At the r2SCAN level, intermetallic Ca8Pt2Au3 (Cmmm, orthorhombic) shows a compression modulus of 45 GPa.

According to r2SCAN, PbB2S4 (Cccm) has a ⟨q_Bader⟩(Pb) of 1.18 e, a ⟨q_Bader⟩(B) of 1.64 e and a ⟨q_Bader⟩(S) of -1.11 e.

According to r2SCAN, Na3CaB5O10 (P-1, triclinic) has a B/G of 2.38, a longitudinal wave speed c_L of 5.58 km s⁻¹, a transverse wave speed c_T of 2.90 km s⁻¹, a v_m of 3.24 km s⁻¹, a Θ_D of 427 K and an amorphous limit of the lattice thermal conductivity of 1.2 W/(m K).

According to r²SCAN+U, the barium holmium manganese oxide Ba5Ho8Mn4O21 (I4/m, tetragonal) has a m* of holes parallel to the (001) plane of 37 m_e and a hole effective mass along [001] of 19 m_e.

According to r2SCAN, Tm4(Te4O10)(SO4)4 (P-1, triclinic) has a heat of formation of -2.13 eV/atom.

According to r2SCAN, the calcium palladium silicide Ca2PdSi (P2_1/m, monoclinic) has a compression modulus of 49 GPa.

According to r²SCAN shifted to the HSE06 gap, ZrH2Po (R3m, rhombohedral) has a calculated absorption onset energy minus bandgap of 0.59 eV, a threshold energy for direct absorption of 10 per micrometer of 1.07 eV, an α_dir(589 nm) of 34 per μm and an ideal solar conversion efficiency of a 0.5 micron thick PV cell without phonon-assisted absorption of 7.8 %.

At the r²SCAN+rVV10 level, the cesium bismuth copper sulfide CsBi2CuS4 (Cmc2_1, orthorhombic) shows a hole effective mass along [001] of 0.96 m_e, an a-axis hole effective mass of 1.6 m_e and a m_h* (∥ b) of 7.4 m_e.